orthorhombic MgZn4S4Se (space group Imm2, no. 44), Li_Mg, 1 in every 5 substituted by PBEsol → computed largest gap near E_F 2.023 eV, computed HOMO-LUMO gap 0.000 eV
monoclinic MgHg2Te3 (space group Cc, no. 9), Br_Te (site 1 of 3), 1 in every 18 substituted by HSE06 → computed largest gap near E_F 0.981 eV, computed HOMO-LUMO gap 0.000 eV
monoclinic In3Ga3AlSb7 (space group Cm, no. 8), Sn_In (site 2 of 3), 1 in every 9 substituted by HSE06 → computed largest gap near E_F 0.450 eV, computed HOMO-LUMO gap 0.000 eV
tetragonal Cs2TaSBr5 (space group I4mm, no. 107), Cl_Br (site 2 of 2), 1 in every 20 substituted by PBEsol → computed largest gap near E_F 1.710 eV, computed HOMO-LUMO gap 1.710 eV
orthorhombic ordered Hg0.6Zn0.4Te (space group F222, no. 22), Al_Zn, 1 in every 6 substituted by HSE06 → computed largest gap near E_F 0.511 eV, computed HOMO-LUMO gap 0.000 eV
cubic CaMnF6 (space group Fm-3m, no. 225), Sb_Ca, 1 in every 4 substituted by HSE06 → computed largest gap near E_F 4.481 eV, computed HOMO-LUMO gap 4.481 eV, total spin magnetic moment of the cell 15 Bohr magnetons, max. atomic spin moment m_s 3.764 Bohr magnetons
Hf3Ti2S4Se6, neutral Hf_Ti (next to 4 S and 2 Se) in a sheet, 30-atom simulation cell by HISS → computed largest gap near E_F 1.361 eV, computed HOMO-LUMO gap 1.361 eV
Y3TaO7 (space group P-1), F substituting for O (site 4 of 7), 1 in 28 by PBEsol → computed largest gap near E_F 2.782 eV, computed HOMO-LUMO gap 0.573 eV
monoclinic Cd2ZnS2Te (space group Cm, no. 8), neutral V_Zn, 36-atom simulation cell by HSE06 (remark: doubtful: the k-mesh, or the interpolation on it, may be too coarse) → computed largest gap near E_F 1.087 eV, total spin magnetic moment of the cell 0.000 Bohr magnetons, max. atomic spin moment m_s 0.261 Bohr magnetons
rhombohedral Al2B4N5As (space group R3, no. 146) by HSE06 → computed largest gap near E_F 4.369 eV, computed HOMO-LUMO gap 4.369 eV
In7AlAs8 (space group R3m), neutral As vacancy (site 7 of 8), 48-atom cell by r2SCAN (remark: doubtful) → computed largest gap near E_F 0.261 eV
Mg2ZnWO6 (space group R3) by HSE06 → computed largest gap near E_F 4.653 eV, computed HOMO-LUMO gap 4.653 eV
monoclinic YSc5AlN7 (space group Cm, no. 8), neutral V_Sc (site 2 of 5), 28-atom simulation cell by HSE06 (remark: doubtful: the moment doesn't fit the electron count, so bands are partly filled on this k-mesh) → computed largest gap near E_F 0.672 eV, computed HOMO-LUMO gap 0.000 eV, total spin magnetic moment of the cell 2.25 Bohr magnetons, max. atomic spin moment m_s 0.482 Bohr magnetons
monoclinic Ba2Zn2PAsO (space group Cm, no. 8) by B1WC → computed largest gap near E_F 1.664 eV, computed HOMO-LUMO gap 1.664 eV
rhombohedral ScGa3Al3N7 (space group R3m, no. 160), Zn_Ga (site 2 of 3), 16.7% Zn-doped by HSE06 (remark: doubtful: the moment doesn't fit the electron count, so bands are partly filled on this k-mesh) → computed largest gap near E_F 1.254 eV, computed HOMO-LUMO gap 0.000 eV, total spin magnetic moment of the cell 0.750 Bohr magnetons, max. atomic spin moment m_s 0.480 Bohr magnetons
hexagonal Rb2KAs (space group P63/mmc, no. 194), P_As, 1 in every 8 substituted by HSE06 → computed largest gap near E_F 0.519 eV, computed HOMO-LUMO gap 0.519 eV